Simulation summary

crystal  symmetry  method  remark  result
orthorhombic AsMgPd2  Cmcm  r²SCAN  -  volume-normalised absorption cross-section of a small spherical particle in water over 400–700 nm 21 μm²/μm³; volume-normalised absorption cross-section of a small spherical particle in water over 700–1350 nm 6.2 μm²/μm³
cubic Fe4MgV  F-43m  r²SCAN  -  calculated energy gap 0.0 eV
Mg4Au5In  P4/mmm  r²SCAN  -  mean atoms-in-molecules (AIM) charge on Mg 1.63 e; mean atoms-in-molecules (AIM) charge on Au -1.42 e; mean atoms-in-molecules (AIM) charge on In 0.60 e
monoclinic ClDyMoO4  C2/m  HSE06  4f levels left out  calculated energy gap 3.8 eV
C5H6FN3O3  P21/m  r2SCAN+rVV10 shifted to the HSE06 gap  -  static refractive index n(0) 1.69; high-frequency relative permittivity 2.87; index of refraction at 589 nm 1.73; Δn (long-wavelength limit) 0.469; birefringence at 589 nm 0.525; Abbe number Vd 25
monoclinic Al2Ga4Y3  C2/m  r²SCAN  -  cell volume per atom 21 Å³/atom
roubaultite (Cu2U3O8(CO3)2(OH)2·4H2O)  -  HSE06  -  calculated energy gap 3.9 eV
hexagonal HgPdSm  P-62m  r²SCAN  -  heat of formation -0.8 eV per atom